First-principles data

We ran HISS on AlInSi2S6 (Cm, #8) (+2.4% [100] uniaxial strain, lateral dimensions fixed) and found that its calculated lowest direct bandgap is 2.888 eV. We ran r2SCAN on ordered Sr0.5Ca0.5Te3 (P-4, #81) and found that its crystal density is 5.685 g/cm^3, its mean nearest-neighbour (NN) spacing is 2.985 Å, its lattice constant a is 7.865 Å, its lattice parameter c is 4.219 Å and its average distance from the Te site to the atoms in its nearest-neighbour shell is 2.815 Å. We ran HSE06 on CdYAsSe (R3m) and found that its E_form is -1.01 eV/atom. When Y6SnSiC2 (Fm-3m, #225) is calculated with r2SCAN, the DOS within ~0.2 eV of EF is 0.409 states/eV per atom.